When CsTmS2 (R-3m) (at 300 K) is calculated with r2SCAN+rVV10, the lattice thermal conductivity within one 100 nm grain (a) is 3.5 W/(m K), the lattice thermal conductivity within one 100 nm grain (b) is 3.5 W/(m K) and the lattice thermal conductivity within one 100 nm grain (c) is 1.9 W/(m K).

When ordered Ba0.5Ca0.5HPO4 (P21/c) (at 300 K) is calculated with DFT (r2SCAN), the lattice thermal conductivity within one 100 nm grain (a) is 0.96 W/(m K), the lattice thermal conductivity within one 100 nm grain (b) is 1.5 W/(m K) and the lattice thermal conductivity within one 100 nm grain (c) is 1.1 W/(m K).

We ran DFT (r2SCAN) on SrCu2GeS4 (C2) (at 300 K) and found that its lattice thermal conductivity within one 100 nm grain (a) is 0.67 W/(m K), its lattice thermal conductivity within one 100 nm grain (b) is 0.96 W/(m K) and its lattice thermal conductivity within one 100 nm grain (c) is 0.54 W/(m K).

When PtSnS4 (P2/m) (at 600 K) is calculated with r2SCAN+rVV10, the lattice thermal conductivity within one 100 nm grain (a) is 10 W/(m K), the lattice thermal conductivity within one 100 nm grain (b) is 12 W/(m K) and the lattice thermal conductivity within one 100 nm grain (c) is 0.61 W/(m K).